Task: estimate the r2SCAN result for IrNi (R-3m).
Answer: ab-plane electron-phonon resistivity at 300 K 10.23 μΩ·cm, phonon-limited resistivity along the c axis at 300 K 9.314 μΩ·cm, λep 0.444 and mean free path le of conduction electrons at 300 K 4.891 nm

Task: estimate the ωB97X result for BiLi6Sb (P4/mmm) (remark: doubtful: it includes the strain energy of another functional's geometry).
Answer: E_mix (ref. Li3Sb and Li3Bi, both Fm-3m) 1.372 meV per atom

Q: What does HSE06 give for ScIn2AlO6 (C2/m)?
A: The calculated E_gap is 3.23 eV.

Q: What does LDA give for In2GaN2As (P3m1)?
A: The atomic volume is 17.2 Å³/atom.

Q: What does PBEsol give for N4TiVW2 (Pmm2) (remark: without LO-TO splitting)?
A: The ω_max(Γ) is 644 1/cm.

Task: estimate the vdW-DF3-opt2 result for Al2CuRh (Fm-3m).
Answer: DOS within ~0.2 eV of EF 0.351 states/eV per atom and ⟨vF⟩ 8.540 10⁵ m/s

Task: estimate the r²SCAN+SOC result for MoTi (Imma).
Answer: atomic volume 16.0 Å³/atom

Task: estimate the r2SCAN result for Hf4PtZn (P4/mmm).
Answer: formation energy -0.50 eV atom⁻¹